{"compound": "orthorhombic Li2ZrO3 (010)", "space_group": "Cmmm, No. 65", "system": "9.5-Å-thick slab", "method": "r2SCAN meta-GGA", "ionization potential (IP) [eV]": 6.2}
{"compound": "orthorhombic TiSnS4 (110)", "space_group": "Imma, No. 74", "system": "5.0-Å-thick slab", "method": "WC", "ionization potential (IP) [eV]": 6.0}
{"compound": "orthorhombic ScNbPt2Sn2 (100)", "space_group": "Pmn21, No. 31", "system": "4.4-Å-thick slab", "method": "HSE06 hybrid DFT", "ionization potential (IP) [eV]": 4.3}
{"compound": "monoclinic In4AlP2Sb3 (010)", "space_group": "Cm, No. 8", "system": "8.7-Å-thick slab", "method": "HISS", "ionization potential (IP) [eV]": 5.5}